Computed values

HSE run on monoclinic Ag4Si2TeSe5 (space group Cm, monoclinic) finished: calculated band gap Eg = 0.8 eV
r²SCAN run on InGaAlP3 (space group Pm), Si substituting for Ga (site 1 of 2), 1 in 4 finished: a-axis length = 6.885 Å, b-axis length = 3.966 Å, c-axis lattice parameter = 9.631 Å, ⟨d⟩ from the doped site to its 4 NNs = 2.327 Å, per-atom volume change ΔV/V0 = -0.673 %